[ωB97M-V/SMD//B3LYP-D4 with no outer waters] [Hf(C₉H₆NO)(OH)(H₂O)₅]2+ cation in aqueous media, dodecahedral, singlet, ligand bound by 1 phenolic O and 1 ring N; ligand, in any protonation state: 8-hydroxyquinolinate: Wiberg bond order from Hf to the ligand's phenolic O = 0.65, Wiberg bond order from Hf to the ligand's ring N = 0.39, Wiberg bond order from Hf to hydroxide = 0.87, lowest Wiberg bond order from Hf to water = 0.30, highest Wiberg bond order from Hf to water = 0.37